{"compound": "ordered Ba₀.₅Ca₀.₅HfO₃", "space_group": "Pm", "method": "DFT-LDA", "formation enthalpy [eV per atom]": -3.7}